Computed values

At the r²SCAN level, Lu2UO6 (P321) shows a bulk modulus K of 140 GPa.
At the r2SCAN+rVV10 level, Sc3Cu4Si4 (Immm) shows a calculated band gap of 0.00 eV.
At the r²SCAN level, a (111) slab of HfTaB2 (Amm2) shows a surface energy σ of 3.07 J/m².
At the r²SCAN level, Y2Zr2N3 (R-3m) shows a density of 6.19 g cm⁻³, an E_hull (compound itself excluded from the hull) of 97 meV atom⁻¹, a crystal binding energy relative to isolated atoms of 6.47 eV/atom and a density of states at the Fermi level of 0.42 per eV per atom.